First-principles data

Zr4ZnSn (I422)
functional: mBEEF
remark: doubtful: it includes the strain energy of another functional's geometry
heat of formation: -0.36 eV/atom

CuGa2AsSe2 (I-4m2)
functional: LDA+U
calculated band-gap energy: 0.21 eV

Sr3BSbO3 (P63/mmc)
functional: GGA-PBEsol
remark: doubtful
mh* (harmonic average over directions): 0.815 mₑ

Cs2Ac2SeS3 (Pm), -0.8% axial strain in the [100] direction
functional: r2SCAN meta-GGA
longest center-to-vertex distance in the Ac coordination polyhedron: 3.132 Å
average transverse strain: 0.221 %

SrZrAg2 (P4/mmm)
functional: r2SCAN meta-GGA
heat of formation: -0.03 eV/atom

Sn4S6TeSe (Cm)
functional: optB86b-vdW
remark: doubtful: it includes the strain energy of another functional's geometry
mixing energy relative to Sn2S3Se and Sn2S3Te in the C2/m structure: 2.094 meV/atom

Cs2KMoBrF5 (I4mm)
functional: CHGNet 0.3.0+D3(BJ) (machine-learned potential)
lowest Γ-point phonon frequency excluding acoustic modes (imaginary reported as negative): 34.20 cm^-1

CdZn2O3 (P63mc)
functional: GGA-PBEsol
remark: without LO-TO splitting
highest phonon wavenumber at q = 0 (without LO–TO splitting): 559 cm^-1

Ba2TcH7 (Cm)
functional: GGA-PBEsol
Debye temperature from elastic constants: 237.8 K

Nb2Si3C5 (R3m)
functional: r2SCAN meta-GGA
heat of formation: -0.11 eV/atom

Li3Ba2SrP3 (R32)
functional: WC
remark: doubtful: it includes the strain energy of another functional's geometry
mixing energy relative to LiSrP and LiBaP in the P-6m2 structure: 6.315 meV/atom

InScO3 (Imma)
functional: HSE06 hybrid DFT
calculated density: 5.671 g/cm³
mean NN distance: 2.048 Å
unit cell dimension a: 5.676 Å
unit cell dimension b: 8.124 Å
cell parameter along the c axis: 5.277 Å
average In-site bond length (5 nearest neighbors): 2.176 Å

W3Zn2CdAl6 (Fmmm)
functional: optB88-vdW
cell volume per atom: 15.6 A^3/atom

SrCaCd2 (Fm-3m), constrained to the SrCaAg2 lattice
functional: HSE06 hybrid DFT
density of states within about 0.2 eV of the Fermi energy: 0.551 states/eV per atom
average Fermi velocity: 7.956 10⁵ m/s

α-RbN3 (I4/mcm)
functional: r²SCAN+D3(BJ)-ATM
total (electronic + ionic) dielectric constant: 5.0

Mg4CdO5 (C2/m)
functional: AM05
conduction-band effective mass: 0.30 mₑ